crystal, system, method, "⟨q_Bader⟩, added F, CN_Ge = 1 [e]", average F-Ge distance for added F with 1 bonded Ge neighbors [Å]
"Ge(100)-(2×1), with one H on each dimer atom, after replacing 0.8 H per nm² by F", 1.28 nm² cell, r2SCAN+rVV10, -0.72, 1.760